Computed values

Within ωB97M-V/SMD//B3LYP-D4, the aqueous cleavage of the Si-N bond of SiF2-NH in the ring SiF2NH(SiH2NH)3 (a cluster model of silicon nitride) by water (helped by H3PO4) (3 further explicit waters, etchant at 1 mol/L, associative path) (remark: this method missed its lab check) is found to have an Int3 adduct free energy vs. free reactants (25 °C) of 11.1 kJ/mol, a Gibbs free energy change at 25 °C from the separated reactants to transition state 4 (H-transfer step) of 25.2 kJ/mol, a ΔG(separated reactants → adduct Int4) at 25 °C of -16.6 kJ/mol, a relative free energy ΔG of the adduct IM5 at 25 °C (separated reactants taken as zero) of -42.4 kJ/mol, a relative free energy ΔG of the adduct intermediate Int6 at 25 °C with the separated reactants taken as zero of 12.0 kJ/mol and a relative Gibbs energy of transition state 7 (separated reactants = 0), Si–O bond cleavage, 25 °C of 37.9 kJ/mol.